Calculated properties

Formula, Space group, System, Functional, Remark, Result
GaAs, F-43m, "constant hydrostatic P = −2 GPa, tension ∥ [100], other σ_ij relaxed, σ and ε referenced to the state under P alone", DFT (r2SCAN), -, ΔV/V_0 at 1% tensile strain 0.4 %; ΔV/V_0 at 2.5% tensile strain 1.2 %; ΔV/V_0 at 5% tensile strain 2.4 %; ΔV/V_0 at 7.5% tensile strain 3.8 %; ΔV/V_0 at 10% tensile strain 5.4 %; ΔV/V_0 at 12.5% tensile strain 7.0 %
TiN, Fm-3m, "(110) biaxial tension, equal in-plane strains, zero out-of-plane normal stress", DFT (r2SCAN), "run without spin, though a magnetic state lies lower at the highest stress; past the first instability in r2SCAN", volume strain ε_V at 22% in-plane biaxial strain 37.1 %; volume strain ε_V at 24% in-plane biaxial strain 40.5 %; volume strain ε_V at 26% in-plane biaxial strain 43.5 %; volume strain ε_V at 28% in-plane biaxial strain 45.8 %
InP, F-43m, "in shear on (111) along [-1-12], other stresses relaxed", DFT (r2SCAN), -, relative volume change at 1.4% shear strain 0.0 %; relative volume change at 3.5% shear strain -0.1 %; relative volume change at 7% shear strain -0.1 %; relative volume change at 10.5% shear strain -0.3 %; relative volume change at 14% shear strain -0.5 %; relative volume change at 17.5% shear strain -0.7 %
AlN, P63mc, "periodically ordered alloy containing 1 Y_Al per 8 Al lattice sites, WZ structure, P3m1 Al7YN8 cell, charge state q = 0, (10-10)[-12-10] shear loading, other σ_ij = 0", DFT (r2SCAN), -, relative volume change at 1.4% shear strain 0.0 %; relative volume change at 3.5% shear strain 0.0 %; relative volume change at 7% shear strain -0.2 %; relative volume change at 10.5% shear strain -0.5 %; relative volume change at 14% shear strain -1.0 %; relative volume change at 17.5% shear strain -1.5 %
Si, Fd-3m, "periodically ordered alloy containing 1 Al_Si per 16 Si lattice sites, charge-neutral Si15Al cell with F-43m symmetry, under [111] uniaxial tensile stress, remaining stresses zero", DFT (r2SCAN), -, ΔV/V_0 at 1% tensile strain 0.5 %; ΔV/V_0 at 2.5% tensile strain 1.2 %; ΔV/V_0 at 5% tensile strain 2.6 %; ΔV/V_0 at 7.5% tensile strain 4.2 %; ΔV/V_0 at 10% tensile strain 6.0 %; ΔV/V_0 at 12.5% tensile strain 8.0 %
GaN, P63mc, "wurtzite, uniaxial strain perpendicular to the (10-10) plane, in-plane lattice parameters fixed", DFT (r2SCAN), -, ΔV/V_0 at 1.2% tensile strain 1.2 %; ΔV/V_0 at 3% tensile strain 3.0 %; ΔV/V_0 at 6% tensile strain 6.0 %; ΔV/V_0 at 9% tensile strain 9.0 %; ΔV/V_0 at 12% tensile strain 12.0 %; ΔV/V_0 at 15% tensile strain 15.0 %